Calculated properties

Task: estimate the AM05 result for the Cd₂OS(110) surface (Cmc2₁) (10.5-Å-thick slab) (remark: doubtful: the cells may differ in a second way, such as a distortion that only some of them made, so their differences needn't come from the stated change).
Answer: E_vac − E_CBM 4.7 eV

Task: estimate the PET-OMat-S (machine-learned potential) result for a substitutional tin impurity at the titanium site in Ti₂GaN (P6₃/mmc) (1 in every 16 substituted).
Answer: ΔE_sub 4.4 eV

Q: What does DFT (PBEsol) give for the CoAuCu₄Sn₆(10-10) surface (P-3m1) (7.1-Å-thick slab)?
A: The average nearest-neighbour interatomic distance is 2.558 Å, the geometric slab thickness excluding atomic radii is 6.029 Å and the minimum nearest-neighbour distance is 2.489 Å.

Task: estimate the AM05 result for CaFe₃O₄ (Pm-3m) (remark: doubtful: it includes the strain energy of another functional's geometry).
Answer: formation energy -1.2 eV/atom

Task: estimate the DFT (r2SCAN) result for the CdHg₂S₂Se(010) surface (Cmc2₁) (10.9-Å-thick slab).
Answer: ionization potential 5.8 eV

Q: What does MS1 give for a neutral Pd vacancy (11-fold site) in BaPd6Si4 (P-6m2) (33-atom cell)?
A: The near-Fermi-level density of states (DOS, window half-width ≈ 0.4 eV) is 0.399 states/eV per atom.

Task: estimate the mTASK result for ordered chalcopyrite ZnSnP₂.
Answer: calculated largest gap near E_F 2.036 eV and calculated E_LUMO − E_HOMO 2.036 eV
Experiment gives ZnSnP2 (I-42d) a band gap of 1.45 eV (298 K).

Q: What does hybrid DFT (HSE06) give for Zn2InMg (P-1)?
A: The mean atomic volume is 20 A^3/atom.

Task: estimate the vdW-DF2 result for the Tl₂Pd₃Se₄(001) surface (Fmmm) (12.0-Å-thick slab).
Answer: E_vac − E_CBM 4.4 eV

Q: What does MS-PBEl give for a neutral vacant yttrium site in Y₃PdZn₃Si₂ (P31m) (27-atom simulation cell)?
A: The near-Fermi-level density of states (DOS, window half-width ≈ 0.4 eV) is 0.423 states/eV per atom.

Task: estimate the DFT (PBEsol) result for the Sr₂Pt₂GaAl(110) surface (Ibam) (11.4-Å-thick slab).
Answer: near-Fermi-level density of states (DOS, window half-width ≈ 0.2 eV) 0.604 states/eV per atom

Q: What does PET-MAD-S 1.6 (machine-learned potential) give for MgYPd (Pnma)?
A: The formation energy is -0.7 eV/atom.

Task: estimate the B3LYP result for Os2Sb2TeS (P-1) (remark: doubtful: it includes the strain energy of another functional's geometry).
Answer: ΔH_mix relative to OsSbTe (P21/c) and OsSbS (P21/c) 57.86 meV atom⁻¹

Q: What does DFT (PBEsol) give for La substituting for Ba in BaH2Sn2O4 (P21/m) (1 in 4) (remark: doubtful)?
A: The net magnetic moment of the simulation cell (spin only) is 0.246 μB and the maximum local spin moment is 0.007 μB.

Q: What does DFT (r2SCAN) give for a substitutional chromium impurity at the iron site in CuAl2-type FeGe₂ (1 in every 8 substituted)?
A: The near-Fermi-level density of states (DOS, window half-width ≈ 0.4 eV) is 0.399 states/eV per atom, the spin polarization around the Fermi energy is -5.08 % and the maximum local spin moment is 2.199 μB.

Task: estimate the vdW-DF2 result for a neutral vanadium-on-palladium antisite in VPt₂Pd (P4/mmm) (32-atom simulation cell).
Answer: near-Fermi-level density of states (DOS, window half-width ≈ 0.4 eV) 1.088 states/eV per atom, spin polarization around the Fermi energy 53.43 %, net magnetic moment of the simulation cell (spin only) 11.11 μB and maximum local spin moment 1.498 μB

Task: estimate the DFT (PBEsol) result for a (110) film of Ta4VMo (about 9 Å thick).
Answer: near-Fermi-level density of states (DOS, window half-width ≈ 0.2 eV) 1.064 states/eV per atom

Q: What does hybrid DFT (HSE06) give for the MnCr₂TeO₈(100) surface (Cmmm) (9.5-Å-thick slab) (remark: not the ground state; doubtful)?
A: The calculated bandgap energy is 0.7 eV.

Task: estimate the r²SCAN+rVV10 result for CdSnSCl2 (Cmcm) (remark: doubtful).
Answer: conduction-band effective mass 0.78 m_e

Q: What does MACE-MPA-0 (machine-learned potential) give for the Pt₃Zn₂(0001) surface (R-3m) (10.6-Å-thick slab)?
A: The surface energy per unit area is 1.0 J/m2.

Task: estimate the SevenNet-l3i5 (machine-learned potential) result for Li substituting for Mg in CaMg2Y3 (P4/mmm) (1 in 8).
Answer: ΔE_sub 0.5 eV

Q: What does DFT (r2SCAN) give for the SrRh₂Ga₂(100) surface (I4/mmm) (6.5-Å-thick slab)?
A: The work function is 3.7 eV.

Task: estimate the DFT (r2SCAN) result for the Ta₄Nb₄Mo(100) surface (I4/mmm) (9.8-Å-thick slab).
Answer: near-Fermi-level density of states (DOS, window half-width ≈ 0.2 eV) 0.919 states/eV per atom

Q: What does TASK give for ScHf3Al8 (Cm)?
A: The near-Fermi-level density of states (DOS, window half-width ≈ 0.4 eV) is 0.296 states/eV per atom.